First-principles data

DFT-PBE gives a sheet of WMoS4 (on the lattice of WMoSe4) a conduction band minimum below the vacuum level of 4.84 eV.
As measured, Sn (A5, I41/amd) has a density of 7.3 g/cm³ (298 K). DFT-PBEsol gives Sn (Imma) a crystallographic density Dx of 7.343 g cm⁻³, a mean NN distance of 3.020 angstrom, an a of 5.655 angstrom, a lattice constant b of 5.993 angstrom, a lattice parameter c of 3.168 angstrom and a ⟨dNN⟩ (Sn site, 6-fold coordination) of 3.087 angstrom.
r²SCAN+D3(BJ) predicts that orthorhombic AuCuSnBi (Pmm2) (remark: doubtful: it includes the strain energy of another functional's geometry) has a formation energy of 0.04 eV atom⁻¹.
Experiment gives Lu2O3 (cubic, Ia-3) a band gap of 5.8 eV. optB88-vdW predicts that hexagonal lutetium(III) oxide has a calculated band gap of 3.81 eV.
DFT (r2SCAN) gives orthorhombic zirconium monosilicide (Pnma) (fixed TiSi cell) a mean NN distance of 2.462 angstrom and a ⟨dNN⟩ (Zr site, 7-fold coordination) of 2.624 angstrom.
r²SCAN0 gives trigonal MgZn2S3 (P3m1) a calculated band gap of 4.46 eV.
MACE-MPA-0+D3(BJ) (machine-learned potential) gives 1T-SnSe2 (P-3m1) (+2.25% shear strain between [11-20] and [1-100]) an E(ε) − E(0) of 1.224 meV/atom and a shear stress τ of 0.678 GPa.
DFT-PBE gives orthorhombic Ta3NbC4 (Cmmm) (-3% strain applied along the [001] axis) (remark: doubtful) an E(ε) − E(0) of 17.11 meV/atom.
DFT-PBEsol predicts that CdHg2Zn3O6 (Cm) (+1.5% biaxial strain in the (100) plane) has a longest Cd–X distance (X = first-shell neighbor) of 2.219 angstrom and an out-of-plane strain ε⊥ for the (100) orientation of -1.659 %.
DFT-PBEsol predicts that WReSe4 (P-6m2) has a net spin moment of 0.00 μB per atom.
DFT-PBE predicts that rhombohedral Bi2RuAlO6 (R-3) has a net spin moment of 0.10 μB per atom.
DFT (r2SCAN) predicts that tetragonal BaSc2HfO6 (P4/mmm) has an average electron effective mass of 0.65 mₑ.